Hf5BN4 (space group I4/m, No. 87) was studied in DFT-PBEsol (remark: without LO-TO splitting), where its highest zone-center phonon equals 682 cm⁻¹.

spinel cadmium gallate (space group Fd-3m, No. 227) was studied in DFT (r2SCAN) (remark: without LO-TO splitting), where its highest zone-center phonon equals 720 cm⁻¹.

Within DFT-PBEsol, KAlS3 (space group Cmc21, No. 36) (remark: without LO-TO splitting) is found to have a highest zone-center phonon of 440 cm⁻¹.

Al2In2P3As (space group P3m1, No. 156) was studied in BEEF-vdW (remark: without LO-TO splitting), where its highest zone-center phonon equals 422 cm⁻¹.

Within PET-OMAD-S (machine-learned potential), CdHg3STe3 (space group Amm2, No. 38) ((001) plane strained biaxially by +0.8%) (remark: without LO-TO splitting) is found to have a highest zone-center phonon of 217 cm⁻¹.

HfTiSi4C6 (space group Cm, No. 8) was studied in DFT (r2SCAN) (remark: without LO-TO splitting), where its highest zone-center phonon equals 808 cm⁻¹.

BaRuPb2O6 (space group R-3, No. 148) (same cell size and shape as CaRuPb2O6) was studied in SevenNet-l3i5 (machine-learned potential) (remark: without LO-TO splitting), where its highest zone-center phonon equals 676 cm⁻¹.

Within DFT (r2SCAN), AcLuTe3 (space group Cmcm, No. 63) (remark: without LO-TO splitting) is found to have a highest zone-center phonon of 159 cm⁻¹.